Formula	Space group	Theory	Result
Ta3 Ti1 V8	No. 156	r²SCAN	V–V nearest-neighbor distance 2.47 Å; NN Ta–V separation 2.89 Å; NN Ti–V separation 2.89 Å
Mo5 V3	No. 229	r²SCAN	Mo–Mo nearest-neighbor distance 2.67 Å; NN V–Mo separation 2.67 Å
Ag3 Te4 Ti1 Tl1	No. 215	r²SCAN+rVV10	NN Ti–Te separation 2.63 Å; NN Ag–Te separation 2.81 Å; NN Tl–Te separation 3.15 Å
LiNb3O8 (lithium triniobate)	No. 63	r²SCAN	NN Nb–O separation 1.74 Å; NN Li–O separation 1.87 Å
Fe2 Ga1 Ni1	No. 139	r²SCAN	Fe–Fe nearest-neighbor distance 2.49 Å; NN Ni–Ga separation 2.49 Å
SrIr2Zn3	Cmcm	r²SCAN	NN Ir–Zn separation 2.51 Å; NN Sr–Zn separation 3.06 Å
Ba2B2O5	P-1	r²SCAN	NN B–O separation 1.35 Å; NN Ba–O separation 2.61 Å
Eu1 Li3 Mn1 N3	No. 148	r²SCAN	NN Mn–N separation 1.78 Å; NN Li–N separation 2.03 Å; NN Eu–N separation 2.53 Å
Fr5 O5 Pa1	No. 12	r²SCAN+rVV10	NN Pa–O separation 2.10 Å; NN Fr–O separation 2.88 Å
C22H40N2O4	No. 2	r²SCAN+rVV10	NN H–O separation 1.02 Å; NN C–H separation 1.08 Å; NN C–O separation 1.22 Å; NN C–N separation 1.33 Å
Ag3 Mn1 Se4 Tl1	No. 215	r²SCAN+rVV10	NN Mn–Se separation 2.45 Å; NN Ag–Se separation 2.63 Å; NN Tl–Se separation 2.96 Å
Au5 Ba12 In1	No. 71	r²SCAN	Au–Au nearest-neighbor distance 2.95 Å; NN Ba–Au separation 3.29 Å; NN Ba–In separation 3.82 Å
Mn2TiSn	Fm-3m	r²SCAN	NN Mn–Sn separation 2.76 Å; NN Mn–Ti separation 2.76 Å
Mo17 O47	No. 1	r²SCAN+U	NN Mo–O separation 1.72 Å
C26H38N4O8P2	No. 2	r²SCAN+rVV10	NN H–O separation 0.97 Å; NN H–N separation 1.05 Å; NN C–H separation 1.08 Å; NN C–N separation 1.34 Å; C–C nearest-neighbor distance 1.37 Å; NN P–O separation 1.51 Å
Co2 Ti5 Zn1 Zr2	No. 127	r²SCAN	NN Ti–Co separation 2.41 Å; NN Ti–Zn separation 2.72 Å; NN Zr–Co separation 2.88 Å
C26H26Br2CuN6O2S2	No. 2	r²SCAN+rVV10	NN N–H separation 1.03 Å; NN H–C separation 1.08 Å; NN C–O separation 1.25 Å; NN N–C separation 1.34 Å; C–C nearest-neighbor distance 1.38 Å; NN C–S separation 1.75 Å
Al1 Ga3 Y2	No. 8	r²SCAN	NN Ga–Al separation 2.55 Å; Ga–Ga nearest-neighbor distance 2.57 Å; NN Y–Ga separation 3.08 Å
RbAuF6	R-3m	r²SCAN	NN Au–F separation 1.91 Å; NN Rb–F separation 2.96 Å
C5H4N2O5Pb	No. 14	r²SCAN+rVV10	NN O–H separation 0.98 Å; NN N–H separation 1.04 Å; NN C–H separation 1.08 Å; NN C–O separation 1.26 Å; NN C–N separation 1.32 Å; NN Pb–O separation 2.48 Å
Ir1 Pd1 Rh6	No. 123	r²SCAN	NN Rh–Ir separation 2.67 Å; Rh–Rh nearest-neighbor distance 2.67 Å; NN Rh–Pd separation 2.70 Å
Ir1 Rh6 Sc1	No. 123	r²SCAN	Rh–Rh nearest-neighbor distance 2.64 Å; NN Rh–Ir separation 2.69 Å; NN Sc–Rh separation 2.72 Å
Al3 Hf3 Ni1 Pd2	No. 189	r²SCAN	NN Ni–Al separation 2.45 Å; NN Pd–Al separation 2.72 Å; NN Hf–Pd separation 2.78 Å
Ga1 O3 Sb1	No. 54	r²SCAN	NN Ga–O separation 1.83 Å; NN Sb–O separation 2.04 Å
Cr1 V1	No. 227	r²SCAN	NN V–Cr separation 2.52 Å
In2 Y3 Zn3	No. 63	r²SCAN	Zn–Zn nearest-neighbor distance 2.49 Å; NN Zn–In separation 2.68 Å; NN Y–Zn separation 3.07 Å
Tl3V2Br9	P63/mmc	r²SCAN+U+rVV10	NN V–Br separation 2.46 Å; NN Tl–Br separation 3.39 Å
Er1 Pr1 Rb2 Te4	No. 10	r²SCAN+rVV10	NN Er–Te separation 3.08 Å; NN Pr–Te separation 3.19 Å; NN Rb–Te separation 3.58 Å
Br6 Ce1 Sc2	No. 12	r²SCAN+rVV10	NN Sc–Br separation 2.69 Å; NN Ce–Br separation 3.01 Å
C15H14N2O5W	No. 4	r²SCAN+rVV10	NN H–C separation 1.08 Å; NN C–O separation 1.15 Å; NN N–C separation 1.34 Å; C–C nearest-neighbor distance 1.38 Å; NN W–C separation 1.97 Å
Cl1 I1 Ni1	No. 12	r²SCAN+U+rVV10	NN Ni–Cl separation 2.39 Å; NN Ni–I separation 2.72 Å
C15H9BrClN2O3Re	P-1	r²SCAN+rVV10	NN H–C separation 1.08 Å; NN C–O separation 1.16 Å; NN N–C separation 1.30 Å; C–C nearest-neighbor distance 1.38 Å; NN C–Cl separation 1.73 Å; NN Re–C separation 1.90 Å